| Crystal | Space group | System | Functional | Remark | Result |
|---|---|---|---|---|---|
| clean Ru(0001) surface | - | C atom (bonded to 2 H, C and S) of intact adsorbed EtSH, coverage 0.99 per nm² | r²SCAN ΔSCF on r²SCAN+rVV10 geometries | not checked against measurements; at best metastable, as a reacted form is lower | core-level C 1s binding-energy shift (relative to C bonded to 2 H, C and S in gaseous EtSH, after adding the adsorbate-free surface's work function) -1.47 eV; initial-state part of the C 1s shift (relative to C bonded to 2 H, C and S in gaseous EtSH, after adding the adsorbate-free surface's work function) 1.43 eV; final-state (screening) part of the C 1s shift (relative to C bonded to 2 H, C and S in gaseous EtSH, after adding the adsorbate-free surface's work function) -2.90 eV |
| diamond (carbon) | - | substitutional Sb dopant (Sb_C), charge +1, atom: C with 4 C at 1.51 to 1.57 Å, 2.6 Å from the defect | HSE06 ΔSCF on r²SCAN geometries | such values missed their lab check | ΔBE(C 1s) vs. defect-free bulk 1.04 eV |
| a-SiO2 with CH3 bonded to surface Si at 4.1 groups/nm² | - | C atom (in a molecule with no bond to the surface; bonded to 3 H and S) of intact adsorbed MeSO3H, coverage 0.69 per nm² | r²SCAN ΔSCF on r²SCAN+rVV10 geometries | not checked against measurements; one small patch, and a learned potential made the glass | C 1s core-level shift relative to C bonded to 3 H and S in gas-phase MeSO3H -1.95 eV; initial-state part of the C 1s shift (relative to C bonded to 3 H and S in gaseous MeSO3H) -0.85 eV; final-state (screening) part of the C 1s shift (relative to C bonded to 3 H and S in gaseous MeSO3H) -1.10 eV |
| bare W(110) | - | C atom (bonded to H, 2 C and Ru, and to W of the surface) of intact adsorbed RuCp2, coverage 0.88 per nm² | PBEsol ΔSCF on r²SCAN+rVV10 geometries | not checked against measurements; partly dissociated, with a bond stretched by over 18% | work-function-corrected C 1s BE shift (adsorbate-free surface Φ added) relative to C bonded to H, 2 C and Ru in gas-phase Ru(C5H5)2 -0.56 eV |
| RuAl(110) (clean surface) | - | C atom (in CO; bonded to O, and to Ru of the surface) of reacted COS (split into CO (on Ru) and S (on Al and Ru)), coverage 1.00 per nm² | r²SCAN ΔSCF on r²SCAN+rVV10 geometries | not checked against measurements; other products may be lower | XPS chemical shift of C 1s vs. C bonded to O and S in the free COS molecule, corrected by adding the adsorbate-free surface's work function -5.00 eV; initial-state part of the C 1s shift (relative to C bonded to O and S in gaseous COS, after adding the adsorbate-free surface's work function) -1.34 eV; final-state (screening) part of the C 1s shift (relative to C bonded to O and S in gaseous COS, after adding the adsorbate-free surface's work function) -3.66 eV |
| bare monoclinic HfO2(-111) | - | C atom (bonded to H and 2 O, and to O of the surface) of intact adsorbed HCOOH, coverage 0.76 per nm² | r²SCAN ΔSCF on r²SCAN+rVV10 geometries | not checked against measurements; at best metastable, as a reacted form is lower | C 1s XPS chemical shift with respect to C bound to H and 2 O in gas-phase HCOOH -1.38 eV; initial-state part of the C 1s shift (relative to C bonded to H and 2 O in gaseous HCOOH) 0.86 eV; final-state (screening) part of the C 1s shift (relative to C bonded to H and 2 O in gaseous HCOOH) -2.24 eV |
| SiO2/4H-SiC (polar faces) | - | added C atom (bonded to 1 C at 1.36 Å and 2 Si at 1.78 Å; 6.1 Å into the 4H-SiC from the interface at the C face (000-1) of 4H-SiC) at interstitial C (charge 0; spin moment 2 μB; 6.1 Å into the 4H-SiC from the interface at the C face (000-1) of 4H-SiC) in a stack | PBEsol ΔSCF on HSE06 geometries | atoms' shifts narrowly missed their lab check; one small model of the interface; the mean of any spin-split line | C 1s core-level shift (CLS) referenced to the average binding energy inside the 4H-SiC with the defect absent -0.42 eV |
| monoclinic zirconium(IV) oxide | P2_1/c | substitutional C on the O site complexed with substitutional Ge on the Zr site (C_O–Ge_Zr), charge -2, on the O site with 4 Zr at 2.15 to 2.27 Å, atom: C with 1 Ge at 1.90 Å and 3 Zr at 2.24 to 2.31 Å, part of the defect | PBEsol ΔSCF on r²SCAN geometries | such values missed their lab check; less sure, as charge may have moved towards the hole | C 1s core-level binding energy shift relative to interstitial C in charge state +4 -10.19 eV |
| clean Rh(111) surface | - | C atom (bonded to 3 H and N; one of 2 alike) of intact adsorbed HNMe2, coverage 1.01 per nm² | RPBE ΔSCF on r²SCAN+rVV10 geometries | not checked against measurements | core-level C 1s binding-energy shift (relative to C bonded to 3 H and N in gaseous HNMe2, after adding the adsorbate-free surface's work function) -0.84 eV |
| bare C54-TiSi2(001) | - | C atom (bonded to 2 C and N) of intact adsorbed aniline, coverage 0.64 per nm² | PBEsol ΔSCF on r²SCAN+rVV10 geometries | not checked against measurements; the thin slab distorts; the surface is metastable, as it has a lower form; a bond of the surface opens | core-level C 1s binding-energy shift (relative to C bonded to N and 2 C in gaseous aniline, after adding the adsorbate-free surface's work function) -1.59 eV |
| Mo(110), with half a layer of O in threefold hollows (2×1) | - | C atom (bonded to 2 H and C, and to 3 Mo of the surface) of intact adsorbed C2H4, coverage 0.89 per nm² | RPBE ΔSCF on r²SCAN+rVV10 geometries | not checked against measurements; a bond of the surface opens | C 1s XPS chemical shift vs. C bonded to 2 H and C in C2H4 vapor with the adsorbate-free substrate's work function added -1.85 eV |
| p(2×2)-O/Ir(111) (0.25 ML, fcc hollow) | - | C atom (in CO; bonded to O, and to O and Ir of the surface) of reacted dicobalt hexacarbonyl tert-butylacetylene (split into C10H10Co2O4 (on Ir), CO (on Ir and O) and CO2 (with O from the slab, with no bond to the surface)), coverage 0.98 per nm² | PBEsol ΔSCF on r²SCAN+rVV10 geometries | not checked against measurements; other products may be lower | core-level C 1s binding-energy shift (relative to C bonded to O and Co in gaseous CCTBA, after adding the adsorbate-free surface's work function) -1.36 eV |
| β-trisilicon tetranitride | P6_3/m | substitutional C on the N site complexed with substitutional Ti on the Si site (C_N–Ti_Si), charge -1, on the N site with 3 Si at 1.73 to 1.74 Å, atom: C with 2 Si at 1.75 Å and 1 Ti at 1.86 Å, part of the defect | PBEsol ΔSCF on r²SCAN geometries | such values missed their lab check | C 1s core-level binding energy shift relative to substitutional C on the Si site in charge state 0 -8.42 eV |
| Si(100)-(2×1), with one H on each dimer atom | - | C atom (in C2H6In; bonded to 3 H and In; one of 2 alike) of the adsorbed product of the step Si-H* + InMe3 → Si-InMe2* + CH4, coverage 0.85 per nm² | HSE06 ΔSCF on r²SCAN+rVV10 geometries | not checked against measurements; the product may have lower forms | C 1s core-level shift (CLS) referenced to C with 3 H and one In as bonded neighbors in the free TMIn molecule -0.94 eV |
| clean α-Al2O3(0001) | - | C atom (bonded to N and 3 C; one of 2 alike) of intact adsorbed SiH2(NHtBu)2, coverage 0.73 per nm² | r²SCAN ΔSCF on r²SCAN+rVV10 geometries | not checked against measurements; partly dissociated, with a bond stretched by over 18%; a bond of the surface opens | core-level C 1s binding-energy shift (relative to C bonded to N and 3 C in gaseous SiH2(NHtBu)2) -0.27 eV; initial-state part of the C 1s shift (relative to C bonded to N and 3 C in gaseous SiH2(NHtBu)2) 0.52 eV; final-state (screening) part of the C 1s shift (relative to C bonded to N and 3 C in gaseous SiH2(NHtBu)2) -0.79 eV |
| bare TiN(100) | - | C atom (bonded to O and Ru, and to Ti of the surface) of intact adsorbed tricarbonyl(1,3-cyclohexadiene)ruthenium, coverage 0.86 per nm² | r²SCAN ΔSCF on r²SCAN+rVV10 geometries | not checked against measurements | core-level C 1s binding-energy shift (relative to C bonded to O and Ru in gaseous Ru(chd)(CO)3, after adding the adsorbate-free surface's work function) -5.46 eV; initial-state part of the C 1s shift (relative to C bonded to O and Ru in gaseous Ru(chd)(CO)3, after adding the adsorbate-free surface's work function) -1.76 eV; final-state (screening) part of the C 1s shift (relative to C bonded to O and Ru in gaseous Ru(chd)(CO)3, after adding the adsorbate-free surface's work function) -3.70 eV |
| bare NiSi(010), in the setting Pnma, whose b is the shortest axis | - | C atom (bonded to 3 H and Al, and to Ni of the surface) of intact adsorbed AlMe2Cl, coverage 0.89 per nm² | r²SCAN ΔSCF on r²SCAN+rVV10 geometries | not checked against measurements; the thin slab distorts; the surface is metastable, as it has a lower form; at best metastable, as a reacted form is lower | chemical shift of the carbon 1s binding energy relative to carbon bound to 3 H and Al in vapour-phase dimethylaluminium chloride, after adding the work function that the surface has before adsorption -1.60 eV; initial-state part of the C 1s shift (relative to C bonded to 3 H and Al in gaseous AlMe2Cl, after adding the adsorbate-free surface's work function) 0.94 eV; final-state (screening) part of the C 1s shift (relative to C bonded to 3 H and Al in gaseous AlMe2Cl, after adding the adsorbate-free surface's work function) -2.54 eV |
| clean Cu(111) surface | - | C atom (bonded to F and 2 C, and to Cu of the surface; one of 2 alike) of intact adsorbed hexafluorobutadiene, coverage 1.14 per nm² | r²SCAN ΔSCF on r²SCAN+rVV10 geometries | not checked against measurements | core-level C 1s binding-energy shift (relative to C bonded to 2 C and F in gaseous C4F6, after adding the adsorbate-free surface's work function) -3.07 eV; initial-state part of the C 1s shift (relative to C bonded to 2 C and F in gaseous C4F6, after adding the adsorbate-free surface's work function) 0.30 eV; final-state (screening) part of the C 1s shift (relative to C bonded to 2 C and F in gaseous C4F6, after adding the adsorbate-free surface's work function) -3.37 eV |
| NiAl(110) (clean surface) | - | C atom (bonded to 3 H and C) of intact adsorbed HNEtMe, coverage 1.08 per nm² | RPBE ΔSCF on r²SCAN+rVV10 geometries | not checked against measurements; the hole is probably overscreened in this small cell; a charge-transfer final state, so the main line may lie higher | core-level C 1s binding-energy shift (relative to C bonded to 3 H and C in gaseous HNEtMe, after adding the adsorbate-free surface's work function) 0.04 eV |
| InGaZnO4 (amorphous, 6.9 surface OH per nm²) | - | C atom (bonded to 3 H and C; one of 2 alike) of intact adsorbed iPrOH, coverage 0.86 per nm² | r²SCAN ΔSCF on r²SCAN+rVV10 geometries | not checked against measurements; one small patch, and a learned potential made the glass; the surface is metastable, as it has a lower form | core-level C 1s binding-energy shift (relative to C bonded to 3 H and C in gaseous iPrOH) -0.40 eV; initial-state part of the C 1s shift (relative to C bonded to 3 H and C in gaseous iPrOH) 0.73 eV; final-state (screening) part of the C 1s shift (relative to C bonded to 3 H and C in gaseous iPrOH) -1.13 eV |
| 4H-carborundum | P6_3mc | missing C atom complexed with the H interstitial (v_C–H_i), 4H polytype, charge +1, on the C site with 4 Si at 1.89 Å, atom: C with 4 Si at 1.88 to 1.91 Å, 3.0 Å from the defect | r²SCAN ΔSCF | such values missed their lab check | carbon 1s core-electron binding energy minus its value at the same site in the defect-free lattice 0.68 eV; C 1s XPS chemical shift vs. the mean of all carbon sites in the defect-free crystal 0.66 eV; C 1s initial-state CLS vs. the equivalent site in defect-free bulk 0.82 eV; final-state contribution to the C 1s core-level shift relative to the same site in the perfect crystal -0.14 eV |
| hydroxylated anatase TiO2(001) at a terminal OH coverage of 4.7 nm⁻² | - | C atom (in C11H24HfN3; bonded to H, 2 C and Hf; one of 5 alike) of reacted HfCp(NMe2)3 (turned into C11H24HfN3 (with H from the slab, on O)), coverage 0.78 per nm² | HSE06 ΔSCF on r²SCAN+rVV10 geometries | not checked against measurements; the real surface's full reconstruction is left out; other products may be lower | C 1s core-level shift (CLS) referenced to the C atom with H, 2 C and Hf neighbors in an isolated HfCp(NMe2)3 molecule -0.16 eV |